Task: estimate the optPBE-vdW result for a (001)-oriented surface of SrZnGa<sub>2</sub> [Cmcm] (10.1-Å-thick slab).
Answer: density of states within about 0.2 eV of the Fermi energy 0.712 states/eV per atom

Task: estimate the WC result for SrAu<sub>6</sub>Ge [R-3m].
Answer: density of states within about 0.2 eV of the Fermi energy 0.315 states/eV per atom

Task: estimate the PBEsol+SOC result for FeNi<sub>4</sub>Al [C2/m].
Answer: density of states within about 0.2 eV of the Fermi energy 0.845 states/eV per atom, highest spin moment of any atom 2.543 Bohr magnetons and magnitude of the largest atomic orbital magnetic moment 0.041 Bohr magnetons

Task: estimate the DFT-PBEsol result for a (11-20)-oriented surface of AlNbC<sub>2</sub> [R-3m] (4.7-Å-thick slab).
Answer: density of states within about 0.2 eV of the Fermi energy 0.434 states/eV per atom

Task: estimate the r²SCAN+D3(BJ)-ATM result for MgAu4CuAl2 [R-3m].
Answer: density of states within about 0.2 eV of the Fermi energy 0.251 states/eV per atom

Q: What does mBEEF give for TiRh [Cmcm]?
A: The density of states within about 0.2 eV of the Fermi energy is 0.546 states/eV per atom.

Q: What does HSE03 give for a (11-20)-oriented surface of HfCu<sub>2</sub> [P6/mmm] (12.7-Å-thick slab)?
A: The density of states within about 0.2 eV of the Fermi energy is 0.504 states/eV per atom.

Q: What does MS-B86bl give for Li<sub>2</sub>CaAg<sub>2</sub>P<sub>2</sub> [R-3m]?
A: The density of states within about 0.2 eV of the Fermi energy is 0.098 states/eV per atom.

Q: What does DFT-PBEsol give for a (110)-oriented surface of ordered Hf<sub>0.4</sub>Zr<sub>0.4</sub>Ti<sub>0.2</sub>N [I4mm] (9.0-Å-thick slab)?
A: The density of states within about 0.2 eV of the Fermi energy is 0.427 states/eV per atom.

Q: What does DFT-HSE06 give for a (110)-oriented surface of Ni<sub>5</sub>Ge [Cmme] (4.0-Å-thick slab)?
A: The density of states within about 0.2 eV of the Fermi energy is 0.243 states/eV per atom, the degree of spin polarisation around E<sub>F</sub> is 23.81 % and the highest spin moment of any atom is 0.960 Bohr magnetons.

Task: estimate the DFT-PBEsol result for a (0001)-oriented surface of Ti<sub>2</sub>VMo<sub>2</sub> [R-3m] (13.5-Å-thick slab).
Answer: density of states within about 0.2 eV of the Fermi energy 1.232 states/eV per atom

Q: What does DFT-PBEsol give for a (11-20)-oriented surface of BaCuTeO<sub>6</sub> [P312] (7.7-Å-thick slab)?
A: The density of states within about 0.2 eV of the Fermi energy is 0.681 states/eV per atom.

Task: estimate the DFT-PBEsol result for a (110)-oriented surface of La<sub>2</sub>AgCu [Pmc2<sub>1</sub>] (7.3-Å-thick slab).
Answer: density of states within about 0.2 eV of the Fermi energy 1.100 states/eV per atom

Q: What does WC give for a (010)-oriented surface of CoRhAs<sub>2</sub> [P2<sub>1</sub>/m] (3.5-Å-thick slab) (remark: doubtful)?
A: The density of states within about 0.2 eV of the Fermi energy is 0.636 states/eV per atom.

Q: What does r²SCAN+rVV10 give for a (100)-oriented surface of WRuNi<sub>2</sub> [I-4m2] (3.7-Å-thick slab)?
A: The density of states within about 0.2 eV of the Fermi energy is 1.228 states/eV per atom.

Task: estimate the DFT-PBEsol result for the (001) surface of MnNi2 [I41/amd] (10.8 Å film).
Answer: density of states within about 0.2 eV of the Fermi energy 1.028 states/eV per atom and highest spin moment of any atom 3.667 Bohr magnetons